Calculated properties

HSE06 on r2SCAN geometries run on amorphous InGaZnO4 with a low mass density of 4.75 g cm⁻³, O atom (neighbours Zn at 1.85 Å (which has 3 O), Ga at 1.89 Å (4 O), In at 2.12 Å (3 O); 2.71 Å from the defect) at an O vacancy holding one H (charge +1; as H on metal; the missing O was bonded to 2 In and 1 Zn; nearest metals In at 2.1 Å, Zn at 2.5 Å, In at 2.6 Å, Zn at 2.9 Å and Zn at 3.7 Å) (remark: such values missed their lab check; a learned potential made the glass) finished: oxygen-17 quadrupolar coupling C_Q = 4.85 MHz, quadrupolar asymmetry parameter ηQ = 0.84